Calculations on Ba2InHfO6 in #225 with r²SCAN yield a unscreened plasma energy of free electrons of 2.13 eV, a lowest plasmon of 1.43 eV, a width of clear window above plasmon of 4.73 eV, a sunlight absorbed by an opaque piece of 76 %, a daylight through a 10 nm film of 96 % and a mean interband ε2 from 800 to 2500 nm of 1.7. With r²SCAN, we obtain for Ni2AlSi in #194 a unscreened plasma energy of free electrons of 5.86 eV, a least unscreened plasma energy over polarisations of 4.70 eV, a lowest plasmon of 19.48 eV, a sunlight absorbed by an opaque piece of 44 %, a daylight through a 10 nm film of 26 % and a width of hyperbolic range of 0.00 eV. With r²SCAN, we obtain for HfNiAu in #107 a unscreened plasma energy of free electrons of 4.39 eV, a least unscreened plasma energy over polarisations of 3.62 eV, a lowest plasmon of 12.61 eV, an interband onset of 0.48 eV, a sunlight absorbed by an opaque piece of 53 % and a daylight through a 10 nm film of 25 %. With r²SCAN, we obtain for Sr2IrGa3 in #194 a unscreened plasma energy of free electrons of 3.54 eV, a least unscreened plasma energy over polarisations of 2.94 eV, a lowest plasmon of 13.08 eV, a sunlight absorbed by an opaque piece of 47 %, a daylight through a 10 nm film of 25 % and a width of hyperbolic range of 0.00 eV. Calculations on Zr3Rh2Si3 in #63 with r²SCAN yield a unscreened plasma energy of free electrons of 3.03 eV, a least unscreened plasma energy over polarisations of 2.97 eV, a lowest plasmon of 18.77 eV, a sunlight absorbed by an opaque piece of 49 %, a daylight through a 10 nm film of 26 % and a width of hyperbolic range of 0.00 eV. Calculations on SrRhGa11 in #12 with r²SCAN yield a unscreened plasma energy of free electrons of 5.10 eV, a least unscreened plasma energy over polarisations of 4.20 eV, a lowest plasmon of 13.71 eV, a plasmonic quality −ε1/ε2 at 633 nm of 0.59, a sunlight absorbed by an opaque piece of 26 % and a daylight through a 10 nm film of 13 %. With r²SCAN, we obtain for CaPtZn in #194 a unscreened plasma energy of free electrons of 5.70 eV, a least unscreened plasma energy over polarisations of 4.57 eV, a lowest plasmon of 7.10 eV, a plasmonic quality −ε1/ε2 at 633 nm of 0.25, a sunlight absorbed by an opaque piece of 41 % and a daylight through a 10 nm film of 33 %. Calculations on Th6PdSb2 in #189 with r2SCAN+rVV10 yield a unscreened plasma energy of free electrons of 3.22 eV, a least unscreened plasma energy over polarisations of 2.33 eV, a lowest plasmon of 14.30 eV, a plasmonic quality −ε1/ε2 at 633 nm of 0.63, a sunlight absorbed by an opaque piece of 32 % and a daylight through a 10 nm film of 23 %.